DFT results

acetylacetone (enol) adsorbed on hydroxylated wurtzite ZnO(0001), with 5.6 bridging OH per nm², coverage 0.92 per nm², intact by r2SCAN+rVV10 (remark: the slab has an unscreened polarization field; at best metastable, as a reacted form is lower in r2SCAN+rVV10; a bond of the surface opens) => shortest C-Zn bond length between adsorbate and surface 2.12 Å, shortest O-Zn bond length between adsorbate and surface 2.08 Å, shortest C-O bond length between adsorbate and surface 1.36 Å, d_min(H···O) for O-H···O hydrogen bonds donated by the surface 1.98 Å, largest adsorption-induced change in C-O bond length 0.180 Å, maximum adsorption-induced C–C bond length change 0.161 Å